Simulation summary

- intermetallic SrAu2AgZn2 (C2/m): DFT-HSE06 volume 21 Å³/atom
- Sr2LuPO6 (Fm-3m), initial structure: C2/m: DFT-PBEsol volume 12 Å³/atom